According to DFT-PBEsol, rhombohedral RbNbI6 (R-3, rhombohedral) has a shear modulus (Hill average) of 4.16 GPa, a Young's modulus (Hill average) of 11.10 GPa, an elastic constant C11 of 14.92 GPa, an elastic constant C12 of 7.11 GPa, an elastic constant C13 of 9.48 GPa and an elastic constant C33 of 22.30 GPa. At the DFT (r2SCAN) level, rhombohedral YLuO3 (R-3, rhombohedral) shows a calculated band gap of 4.84 eV.